First-principles data

| Formula | Symmetry | System | Method | Remark | Result |
|---|---|---|---|---|---|
| Zn3GaAlSe6 | R3 | Zn vacancy | r2SCAN with HSE06 band edges | - | full width at half maximum of the emission band at 300 K for hole capture at charge -2 0.29 eV |
| L10 FeNi | P4/mmm, No. 123 | (001) slab, Fe-terminated, with Ni beneath and, on the other side, Ni-terminated, with Fe beneath | DFT (r2SCAN) | - | average surface formation energy 2.64 J m⁻²; average isotropic surface stress (positive = tensile) 2.1 N/m |
| LaAgOTe | P4/nmm, No. 129 | F on the Te site, growth conditions giving the lowest defect formation energy | r2SCAN with HSE06 band edges | further charges may be stable | formation energy for EF in the middle of the band gap 1.92 eV |
| Cd3BeTe4 | P-43m, No. 215 | Te vacancy | hybrid DFT (HSE06) | - | (2+/0) level relative to the valence band maximum 0.82 eV; (2+/0) level's depth below the conduction band minimum 1.27 eV; (0/2−) level relative to the valence band maximum 1.88 eV; (0/2−) level's depth below the conduction band minimum 0.22 eV |
| HgCd4O5 | I4/m | (110) surface, ending in half a plane of HgO over CdO | DFT (r2SCAN) | - | E_vac − EF 5.1 eV |
| NaSi | C2/c, No. 15 | N on the Si site, 8f (0.06, 0.2, 0.69), growth conditions giving the lowest defect formation energy | r2SCAN with HSE06 band edges | - | E_f(q = +1, EF = E_VBM) 1.75 eV; E_f(q = 0, EF = E_VBM) 3.11 eV; E_f(q = -1, EF = E_VBM) 4.16 eV |
| Ni0.75Ca0.25Nb2O6 | Pbcn, No. 60 | random mixed crystal | r2SCAN+U | - | average magnitude of the local Ni spin moment (atomic spheres) 1.71 μ_B |
| Li2B6O9F2 | Cc, No. 9 | F interstitial | r2SCAN with HSE06 band edges | - | number of unpaired electrons in the +1 charge state 0.00; number of unpaired electrons in the 0 charge state 1; number of unpaired electrons in the -1 charge state 0.00 |
| Lu3ScO6 | R-3 | O vacancy, site 18f at 0.03 0.21 0.4 | r2SCAN with HSE06 band edges | - | (−/2−) level relative to the valence band maximum 5.91 eV; (−/2−) level's depth below the conduction band minimum 0.05 eV |
| GaAs | - | diffusion of Ga-site Ge via Ga vacancies, charge state -2 | RPA+ on HSE06's orbitals | HSE06's gap at that k-point is only 0.36 eV in one structure, and the RPA is unsure at small gaps; this method missed its lab check | activation energy for 3D migration 2.34 eV |
| SbO(AsO4) | P212121, No. 19 | As interstitial | hybrid DFT (HSE06) | - | (3+/+) level relative to the valence band maximum 2.05 eV; (3+/+) level's depth below the conduction band minimum 1.92 eV |
| ZnSn0.25Si0.75P2 | I-42d, No. 122 | random mixed crystal | DFT (r2SCAN) | - | enthalpy of mixing 12.2 meV per atom; symmetric Margules parameter W 0.260 eV per shared site; D_calc 3.73 g cm⁻³; unit-cell volume increase over the Vegard value 0.0 % |